Computed values

formula & symmetry & case & functional & result \\
\hline
FeNi6Al & P4/mmm & - & GGA-PBEsol & calculated band gap 0.0 eV \\
BaIn2Ga2 & I4/mmm & (100) surface, 4.7 Å film & GGA-PBEsol & density of states within about 0.2 eV of the Fermi level 0.801 states/eV per atom \\